DFT results

With r2SCAN+U, we obtain for U$_{4}$PuO$_{10}$ (R-3m) a Drude plasma frequency of 1.09 eV, a root mean square (RMS) electron velocity on the Fermi surface of 1.92 ×10⁵ m/s, a bulk resistivity × electron mean free path of 82.4 ×10⁻¹⁶ Ω m², a minimum unscreened plasma frequency of 0.03 eV, a maximum plasma energy ħω_p of 1.33 eV and a best-axis ρλ of 55.0 ×10⁻¹⁶ Ω m².
Calculations on CaAu2Si2 (P4/nmm) with r²SCAN yield a Drude plasma frequency of 5.35 eV, a root mean square (RMS) electron velocity on the Fermi surface of 8.14 ×10⁵ m/s, a bulk resistivity × electron mean free path of 14.6 ×10⁻¹⁶ Ω m², a minimum unscreened plasma frequency of 4.75 eV, a maximum plasma energy ħω_p of 5.63 eV and a best-axis ρλ of 13.2 ×10⁻¹⁶ Ω m².